Calculated properties

formula & functional & remark & step-foot adsorption energy, E$_{ads}$ = E(slab+atom) − E(slab) − E(atom) [eV] \\
\hline
isolated Ir(ads) at step B (triangular microfacet) of Zr(0001) & RPBE & the same calculation in r2SCAN+rVV10 missed its lab check on metal adatoms; the program warned about an electronic state; the slab's magnetism may be an artefact & -8.045 \\
isolated Hf(ads) at step B (triangular microfacet) of Ir(111) & DFT (PBEsol) & the same calculation in r2SCAN+rVV10 missed its lab check on metal adatoms & -9.429 \\
single adatom of Ti at a step of type A (square microfacet) on Ag(111) & RPBE & the same calculation in r2SCAN+rVV10 missed its lab check on metal adatoms; the adatom is metastable, as it's lower once it enters or rearranges the surface & -2.908 \\
single Ta adatom at a close-packed step on the Ni(100) surface & RPBE & the same calculation in r2SCAN+rVV10 missed its lab check on metal adatoms; the adatom is metastable, as it's lower once it enters or rearranges the surface & -7.183 \\
single Ti adatom at a close-packed step of fcc Co(100) & r2SCAN+rVV10 & this method missed its lab check on metal adatoms & -5.250 \\